low-density a-InGaZnO4 model with ρ = 5.53 g·cm⁻³, O atom (bonded to 1 In, 1 Ga and 1 Zn at 1.86 to 2.05 Å), defect-free, quenched sample 3 / LAK on r2SCAN geometries (remark: such values missed their lab check; a learned potential made the glass) / nuclear quadrupole coupling constant C_Q of ¹⁷O 4.32 MHz